| Formula | Functional | Remark | Result |
|---|---|---|---|
| amorphous Si75P25 oxide | r2SCAN+rVV10 | a learned potential made the glass | harmonic heat capacity (100 K) 0.266 J/(g K); harmonic heat capacity (150 K) 0.413 J/(g K); harmonic heat capacity (200 K) 0.537 J/(g K); harmonic heat capacity (250 K) 0.642 J/(g K); harmonic heat capacity (300 K) 0.731 J/(g K); harmonic heat capacity (400 K) 0.868 J/(g K) |
| Ge34Sb13Se30Te23 glass | r2SCAN+rVV10 | a learned potential made the glass | harmonic heat capacity (500 K) 0.263 J/(g K); harmonic heat capacity (600 K) 0.264 J/(g K) |